Simulation summary

At the r2SCAN meta-GGA level, an O atom (neighbours Ga at 1.84 Å (which has 4 O), Zn at 1.87 Å (4 O), Zn at 1.94 Å (5 O); 2.57 Å from the defect) at interstitial H (charge 0; as H on metal; nearest metals Zn at 2.0 Å, Ga at 2.5 Å, Zn at 2.6 Å, Ga at 2.8 Å and Ga at 3.2 Å) in amorphous InGaZnO4 (remark: a learned potential made the glass; the structure isn't a minimum in HSE06; this form is never the stable one in HSE06) shows a ¹⁷O isotropic hfcc of -16.5 MHz, a smallest-magnitude ¹⁷O A-tensor principal component of -6.9 MHz, a principal ¹⁷O hyperfine coupling constant of intermediate magnitude of -7.0 MHz and a ¹⁷O hyperfine principal value (largest in magnitude) of -35.7 MHz.